PBEsol ΔSCF on r2SCAN geometries predicts that an Al atom (bonded to 4 O at 1.76 to 2.04 Å and 1 N at 1.85 Å; bonded to the added N; 2.6 Å into the amorphous Al2O3 from the electrode's outer plane) at N on O's site (1.0 Å outside the electrode's outer plane) in a stack of amorphous Al2O3 between Mo(110) electrodes with 6.2 more O per nm² (remark: atoms' shifts narrowly missed their lab check; one small model of the interface; the stack has a lower, rebuilt form; includes a wider rearrangement of the stack; atoms move off their sites; the oxide's binding energies are probably too high) has an Al 2p BE (vs. EF, calibrated to one measured line) of 74.22 eV.
r2SCAN ΔSCF predicts that an Al atom (bonded to 1 O at 1.90 Å and 5 Ti at 2.76 to 3.14 Å; 2.7 Å from the defect's centre; in the electrode's outer plane) at a Ti vacancy (in the electrode's outer plane) in a stack of monoclinic HfO₂(001) slab confined between the (001) faces of two Ti₃AlC electrodes (remark: atoms' shifts narrowly missed their lab check; one small model of the interface; atoms move off their sites; the stack's own moments are left out) has an Al 2p BE (vs. EF, calibrated to one measured line) of 72.95 eV.